DFT results

1. NbWRe in Cmme, #67, 2 + 2 superlattice: DFT-PBEsol near-Fermi-level density of states (DOS, window half-width ≈ 0.4 eV) 0.595 states/eV per atom
2. ZnHgHf2O6 in R32, #155, 1 + 1 superlattice: DFT-PBE formation energy per atom -2.4 eV/atom
3. ZrSeTe, sheet, two layers, turned 180°, Se over Te: rSCAN near-Fermi-level density of states (DOS, window half-width ≈ 0.2 eV) 0.185 states/eV per atom
4. AgGaSTe in P3m1, #156: DFT-PBEsol crystallographic density Dx 6.796 g/cm^3, average nearest-neighbor distance ⟨dNN⟩ 2.675 Å, cell length a 3.710 Å, c lattice constant 6.912 Å, mean bond length at the S site for 6-fold coordination 2.643 Å